DFT results

## orthorhombic Al1 As1 Ga1 N1 [P222₁], neutral vacancy on the Ga sublattice, 32-site supercell
PBEsol results
DOS within ~0.4 eV of EF: 0.188 states/eV per atom

## hexagonal Mo4 Ni3 [P6/mmm], Cu replacing Ni, 16.7% Cu doping
LDA results
DOS within ~0.4 eV of EF: 1.111 states/eV per atom